DFT results

With PBE, we obtain for W3GeSi5 (Imm2) (+0.75% [100]/[001] shear strain) an energy relative to the unstrained cell of 0.470 meV/atom and a shear stress of 1.429 GPa.
With SevenNet-l3i5 (machine-learned potential), we obtain for ScInSi2O7 (C2) (+0.75% shear strain between [010] and [001]) an energy relative to the unstrained cell of 0.176 meV/atom and a shear stress of 0.624 GPa.
With MACE-MPA-0 (machine-learned potential), we obtain for Fe3AlH (Pm-3m) (-2.4% [110] uniaxial strain, lateral dimensions fixed) an energy relative to the unstrained cell of 6.187 meV/atom and a uniaxial stress, positive in tension of -8.785 GPa.
With PET-OMat-S (machine-learned potential), we obtain for FeCoO2 (P4/mmm) (under biaxial strain of +0.75% in the (001) plane) (remark: not the ground state) an energy relative to the unstrained cell of 0.481 meV/atom and a mean in-plane stress, positive in tension of 1.004 GPa.
With PBEsol, we obtain for Cd3Se2Te (P3m1) (under biaxial strain of +1% in the (0001) plane) an energy relative to the unstrained cell of 1.470 meV/atom and a mean in-plane stress, positive in tension of 0.780 GPa.
With PBE, we obtain for gallium (Ga) (Cmce) (under biaxial strain of +1% in the (100) plane) (remark: doubtful: the k-mesh, or the interpolation on it, may be too coarse) an energy relative to the unstrained cell of 1.328 meV/atom and a mean in-plane stress, positive in tension of 0.762 GPa.
With PET-OMat-S (machine-learned potential), we obtain for Ni2GeSi (Pmn2_1) (+2% (001) biaxial strain, out-of-plane dimension fixed) an energy relative to the unstrained cell of 10.37 meV/atom and a mean in-plane stress, positive in tension of 6.134 GPa.
Calculations on spinel CdIn2O4 (Fd-3m) (+1.5% uniaxial strain along [110], other dimensions held) with PBE yield an energy relative to the unstrained cell of 1.719 meV/atom and a uniaxial stress, positive in tension of 2.838 GPa.
Calculations on In2PAs (P3m1) (-1.5% [0001] uniaxial strain, lateral dimensions fixed) with LDA yield an energy relative to the unstrained cell of 2.231 meV/atom and a uniaxial stress, positive in tension of -1.885 GPa.
With PBEsol, we obtain for aluminum sulfide (Al2S3) (R-3c) (under biaxial strain of +3% in the (0001) plane) an energy relative to the unstrained cell of 19.16 meV/atom and a mean in-plane stress, positive in tension of 5.854 GPa.
Calculations on Ge3Si3N8 (Imm2) (+2.25% [001]/[010] shear strain) with PET-OMAD-S (machine-learned potential) yield an energy relative to the unstrained cell of 3.757 meV/atom and a shear stress of 5.837 GPa.
With MACE-MPA-0+D3(BJ) (machine-learned potential), we obtain for HfZr2TiO8 (I-4) (under biaxial strain of +3% in the (001) plane) an energy relative to the unstrained cell of 29.91 meV/atom and a mean in-plane stress, positive in tension of 13.81 GPa.
Calculations on rhombohedral antimony (R-3m) (under biaxial strain of +0.75% in the (11-20) plane) with PBE (remark: doubtful) yield an energy relative to the unstrained cell of 0.680 meV/atom.
Calculations on In2Al2PBi3 (Pmm2) (+2.25% [001]/[100] shear strain) with PBEsol yield an energy relative to the unstrained cell of 1.344 meV/atom and a shear stress of 0.611 GPa.
With BLYP, we obtain for Cs5ClBr4 (I4/m) (+4.5% shear strain between [100] and [001]) an energy relative to the unstrained cell of 1.373 meV/atom and a shear stress of 0.191 GPa.
Calculations on HgZnSeTe (P2) (under biaxial strain of -1.5% in the (001) plane) with PBEsol yield an energy relative to the unstrained cell of 2.433 meV/atom and a mean in-plane stress, positive in tension of -1.015 GPa.